Simulation summary

HSE06 hybrid DFT predicts that TlSnGaF6 (space group P3) has a calculated largest spacing between adjacent energy levels near the Fermi level of 5.451 eV and a calculated HOMO-LUMO gap of 5.451 eV. r2SCAN+D3(BJ) predicts that a silver-on-calcium substitution (4-fold site) in Ca₃SnF₂ (space group Cmcm, no. 63) (1 of 12 replaced) has a ΔE_sub of 3.19 eV. DFT-LDA gives an atomically thin sheet of AsP (space group P3m1, no. 156) (layer count 2) (remark: doubtful) an EA of 5.05 eV. r2SCAN+SOC gives TiWMo₂Co₁₂ (space group P6̄m2, no. 187) a mean density of states in a window of roughly ±0.4 eV centred on E_F of 0.854 states/eV per atom. DFT (PBEsol) gives ordered FeAsTe₀.₂₅Se₀.₇₅ (space group P1, no. 1) a mean atomic volume of 15.9 A^3/atom. SCAN predicts that PtPd₄MgGe (space group P4/mmm, no. 123) has a mean density of states in a window of roughly ±0.4 eV centred on E_F of 0.701 states/eV per atom. PET-MAD-S 1.6 (machine-learned potential) predicts that neutral copper on the silicon site in Ba₃Cu₃Si₂ (space group R3̄m, no. 166) (pure-element reservoirs, 32-atom supercell) has a formation enthalpy of 1.67 eV. r2SCAN meta-GGA predicts that a (111) slab of MgGa₃ (space group Pm3̄m, no. 221) (9.5 Å thick film) has an average distance from each atom to its closest neighbor of 2.875 Å, a slab thickness between the outermost nuclei of 7.102 Å and a closest atom–atom distance of 2.867 Å. r2SCAN meta-GGA gives neutral nickel on the copper site (site 1 of 2) in Zr₂RhNiCu₂In₂ (space group P4̄m2, no. 115) (32-atom supercell) a mean outward displacement of first-shell atoms from the defect site of -0.017 Å and a maximum change in position of a host atom of 0.034 Å. HSE06 hybrid DFT gives a (010) slab of LiMgInO₃ (space group Imm2, no. 44) (6.4 Å thick film) an EA of 2.55 eV. HSE06 hybrid DFT predicts that a carbon-on-nitrogen substitution (site 1 of 3) in InGa₆N₇ (space group R3, no. 146) (1 of 14 replaced) has a calculated largest spacing between adjacent energy levels near the Fermi level of 1.315 eV, a net magnetic moment of the simulation cell (spin only) of 1 μ_B and a highest spin moment of any atom of 0.285 μ_B. DFT (PBEsol) gives As substituting for Si (5-fold site) in YIrSi3 (space group I4mm) (1 in 15) a mean density of states in a window of roughly ±0.4 eV centred on E_F of 0.309 states/eV per atom.